{"compound": "diffusion of Re along the Σ3 (111) symmetric tilt grain boundary with a [1-10] tilt axis in bcc Mo", "method": "r2SCAN", "remark": "this method missed its lab check", "migration energy of the substitutional rhenium–molybdenum vacancy complex along [1-10] [eV]": 1.57, "migration energy of the substitutional rhenium–molybdenum vacancy complex along [11-2] [eV]": 2.02, "activation energy for migration of the Re interstitial or interstitialcy along [1-10] [eV]": 1.41, "activation energy for migration of the Re interstitial or interstitialcy along [11-2] [eV]": 1.42}